compound; space group; case; theory; remark; result
NASICON-type BaZr₄(PO₄)₆; -; Vac_{O} center, site 18f at -0.02 0.18 0.8, in the growth that favours it most; r2SCAN with HSE06 band edges; -; "ΔE_f(q = +2) with the Fermi energy at the VBM -4.01 eV; ΔE_f(q = +1) with the Fermi energy at the VBM -1.10 eV; ΔE_f(q = 0) with the Fermi energy at the VBM 1.40 eV; ΔE_f(q = -1) with the Fermi energy at the VBM 7.00 eV; ΔE_f(q = -2) with the Fermi energy at the VBM 13.69 eV"
Ca2TiO4; Pnma; Sm on Ca's site, site 4c at 0.22 0.25 0.49, in the growth that favours it most; r2SCAN with HSE06 band edges; further charges may be stable; "ΔE_f(q = +1) with the Fermi energy at the VBM -3.88 eV; ΔE_f(q = 0) with the Fermi energy at the VBM 0.57 eV"